Simulation summary

orthorhombic Ag₃(PF₆)F₂ (C222) | r2SCAN+rVV10 shifted to the HSE06 gap | long-wavelength limit of the optical refractive index n∞ 1.58 | optical permittivity ε_opt 2.50 | refractive index at 589 nm 1.60 | optical birefringence (λ → ∞) 0.017 | Δn at 589 nm 0.014 | reciprocal dispersive power 30
tetragonal MgNb₂Ru₅B₂ (P4/mbm) | r²SCAN | absolute value of eQV_zz/h at the niobium nucleus 12.5 MHz | highest nuclear quadrupole resonance frequency of niobium 2.06 MHz | Vzz at the B nucleus 0.28 ×10²¹ V/m² | η of the EFG at B 0.04 | absolute value of eQV_zz/h at the boron nucleus 0.274 MHz | highest nuclear quadrupole resonance frequency of boron 0.137 MHz
monoclinic Zn₂PaNpO₈ (C2/m) | r²SCAN | V/N 12.9 A^3/atom
orthorhombic TbCoSn (Pnma) | r²SCAN | intraband plasma frequency 1.50 eV | root mean square (RMS) electron velocity on the Fermi surface 1.94 ×10⁵ m/s | resistivity–mean free path product (ρλ) 47.1 ×10⁻¹⁶ Ω m² | lowest Drude plasma frequency 1.40 eV | maximum Drude plasma frequency 1.58 eV | product of bulk resistivity and mean free path (ρ0λ) along the optimal axis 45.4 ×10⁻¹⁶ Ω m²
C18H32Cl2CoN12O4 (P-1) | r2SCAN+rVV10 shifted to the HSE06 gap | index of refraction at 29° to the b-axis for a wavelength of 589 nm 1.59 | refractive index (589 nm, 42° from c) 1.60 | index of refraction at 55° to the a-axis for a wavelength of 589 nm 1.62
Sr3Cu2In7 (R-3m) | r²SCAN | real part of the dielectric function at 633 nm -11 | optical dielectric constant (imaginary part, 633 nm) 17
trigonal MgInNpBr₆ (P3̄1c) | r2SCAN+U | closest Mg–Br contact distance 2.69 angstrom | closest Np–Br contact distance 2.92 angstrom | closest In–Br contact distance 3.31 angstrom
Ruddlesden-Popper Sr3Cr2O7 (I4/mmm) | r2SCAN+U | closest Cr–O contact distance 1.89 angstrom | closest Sr–O contact distance 2.52 angstrom
tetragonal La₁₅In₄Al (P4/mmm) | r²SCAN | closest La–Al contact distance 3.52 angstrom | shortest La–La bond length 3.52 angstrom | closest La–In contact distance 3.58 angstrom
IrO(Se2O5)(SeO3) (Cc) | r2SCAN+rVV10 | closest Se–O contact distance 1.61 angstrom | closest Ir–O contact distance 1.75 angstrom
monoclinic Ba₂OsN₄ (P2₁/m) | HSE06 | computed minimum vertical gap between the valence and conduction bands 3.18 eV | bandgap calculated with spin–orbit coupling (SOC) 3.11 eV | computed lowest direct bandgap including spin-orbit interaction 3.19 eV
orthorhombic NaPuO₃ (Pnma) | r2SCAN shifted to the HSE06 gap | long-wavelength limit of the optical refractive index n∞ 2.34 | optical permittivity ε_opt 5.49 | refractive index at 589 nm 2.69 | optical birefringence (λ → ∞) 0.100 | Δn at 589 nm 0.105 | lowest photon energy with direct absorption coefficient α_dir ≥ 1 μm⁻¹ 2.16 eV
monoclinic Co₂Ni₃Pt₄ (C2/m) | r²SCAN | μ_Co 2.16 μ_B
tetragonal PdAu₅Zn₄ (P4/mmm) | r²SCAN | CIELAB lightness 88 | a* 2 | b* 5 | chroma in the CIE L*a*b* colour space 6
orthorhombic Hf₂NbGe₆ (C222) | r²SCAN | mean Hf Bader volume 14.1 Å3 | mean Nb Bader volume 15.3 Å3 | mean Ge Bader volume 18.3 Å3
tetragonal Rb₂AsCl₅ (I4mm) | HSE06 | computed minimum vertical gap between the valence and conduction bands 4.35 eV | bandgap calculated with spin–orbit coupling (SOC) 4.09 eV
tetragonal CaAgGa₆ (P4/mmm) | r²SCAN | CIELAB lightness 83 | a* 1 | b* -1 | chroma in the CIE L*a*b* colour space 2
YRhAu2 (I4/mmm) | r²SCAN | absorptive part of the interband relative permittivity at 0.5 eV 27 | absorptive part of the interband relative permittivity at 0.75 eV 26 | absorptive part of the interband relative permittivity at 1 eV 24 | absorptive part of the interband relative permittivity at 1.25 eV 22 | absorptive part of the interband relative permittivity at 1.5 eV 26 | absorptive part of the interband relative permittivity at 2 eV 25
Ag2SbS3 (Imm2) | r2SCAN+rVV10 | unscreened Drude plasma energy 2.49 eV | lowest bare plasma energy over all polarisations 0.85 eV | ħω of the lowest plasmon 16.56 eV | solar absorptance at zero transmittance 68 % | visible light transmittance of a 10 nm film 76 % | width of the hyperbolic region 0.23 eV
monoclinic Ca₂ScNpN₄ (P2/m) | r²SCAN | formation energy per atom -1.62 eV atom⁻¹
tetragonal Mg₂GaSn₃ (P4/mmm) | r²SCAN | real part of the dielectric function at 633 nm -30 | optical dielectric constant (imaginary part, 633 nm) 23
hexagonal Ti₆GaAs₂ (P6̄2m) | r²SCAN (remark: metallic, and in good metals electrons carry most of the heat) | bulk/shear modulus ratio 1.82 | longitudinal elastic wave velocity (vl) 6.49 km s⁻¹ | transverse elastic wave velocity vt 3.66 km s⁻¹ | Debye sound velocity vD 4.07 km s⁻¹ | Debye temperature 479 K | amorphous limit of the lattice thermal conductivity 1.2 W/m-K
rhombohedral LuBi₃O₆ (R3̄) | GW (G0W0 from r2SCAN) | computed minimum vertical gap between the valence and conduction bands 3.86 eV | VBM quasiparticle weight Z 0.76 | quasi-particle pole strength at the conduction band bottom 0.81 | bandgap calculated with spin–orbit coupling (SOC) 3.49 eV | computed lowest direct bandgap including spin-orbit interaction 3.58 eV
monoclinic Na₃Ca₂AuO₆ (C2/m) | r²SCAN | closest Au–O contact distance 2.05 angstrom | closest Ca–O contact distance 2.32 angstrom | closest Na–O contact distance 2.34 angstrom